DFT results

[r2SCAN+rVV10] initially bare rutile SnO2(110), after adsorbing 7.0 HBr per nm², removal of one surface atom as H2O(g), 1.29 nm² cell (remark: not checked against measurements; a rebuilt layer, which a real surface needn't reach; an upper bound; sensitive to the slab's thickness): removal energy at the easiest site found, with any ligands taken from the surface = 0.63 eV